DFT results

Crystal	Symmetry	Case	measured	Functional	Result
CdZn<sub>2</sub>WN<sub>4</sub> (cadmium zinc tungsten nitride)	Pmn2<sub>1</sub>	-	-	r2SCAN meta-GGA	density 7.63 g/cm³; energy above competing phases 22 meV/atom; cohesive energy 4.21 eV/atom
Ti2Ge	I4/mmm	-	-	GGA-PBEsol	formation energy -0.6 eV/atom
B2 Hf1 O5	P4/nbm	-	-	harmonic phonons in HSE06 (as a correction to r2SCAN's)	mean phonon frequency by HSE06 585 cm⁻¹; zero-point energy by HSE06 108.7 meV per atom; lowest phonon among the waves that double the cell (negative if imaginary) by HSE06 46 cm⁻¹; highest phonon by HSE06 1714 cm⁻¹
Ti<sub>5</sub>FeOs<sub>2</sub>O (titanium iron osmium oxide)	P4/mmm	-	-	r2SCAN meta-GGA	density 9.46 g/cm³; energy above competing phases 26 meV/atom; cohesive energy 6.26 eV/atom; states at Fermi level 0.32 per eV per atom
B2P2O7F2	P-1	-	-	HSE06 hybrid DFT	computed least direct gap 9.25 eV
fluorite TiO2	Fm-3m	(110) surface	TiO2 (rutile, P42/mnm): mean surface energy = 2.2 J/m² (surface enthalpy)	r2SCAN meta-GGA	surface energy 0.4 J/m2
LuYO<sub>3</sub> (lutetium yttrium oxide)	P6<sub>3</sub>/mmc	(21-30) slab	-	r2SCAN meta-GGA	surface energy 1.4 J/m2
CdSn<sub>2</sub>O<sub>5</sub> (cadmium tin oxide)	Cmcm	wavelength: 355, thickness: 2000, diameter: 80, bias: 5, gap: HSE06, bands: semilocal	-	AMSET (on r2SCAN's bands)	mobility of electrons in the photodiode 219.9 cm²/(V s); mobility of holes in the photodiode 12.3 cm²/(V s)
Pa<sub>2</sub>HfSnN<sub>4</sub> (protactinium hafnium tin nitride)	P4/mmm	-	-	r2SCAN meta-GGA	magnetic moment 0.0 μB/atom
ZnBeSe<sub>2</sub> (zinc beryllium selenide)	I-42d	-	-	r2SCAN+rVV10	volume 20 Å³/atom
Th3PaC4	I4/mmm	-	-	GGA-PBEsol	volume 18 Å³/atom
Na1 O5 Si1 Ta1	C2/c	-	-	HSE06+D3	computed least direct gap 5.59 eV; computed band gap with spin-orbit coupling 5.53 eV; density 5.45 g/cm³; energy above competing phases -13 meV/atom
TiVB<sub>2</sub> (titanium vanadium boride)	P2<sub>1</sub>/m	-	-	r2SCAN meta-GGA	density 5.14 g/cm³; cohesive energy 6.33 eV/atom; states at Fermi level 0.464 per eV per atom
ZnTiO<sub>3</sub> (zinc titanium oxide)	R-3c	-	ZnTiO3 (R-3): band gap = 3.1 eV	HSE06 hybrid DFT	computed least direct gap 4.08 eV
Cu2HgSiTe2Se2	C2	-	-	r2SCAN+rVV10	shear modulus 24 GPa; Young's modulus 64 GPa
Ba1 Br3 Cl11 W6	P2<sub>1</sub>	(001) slab	-	r2SCAN meta-GGA	ionization potential 6.5 eV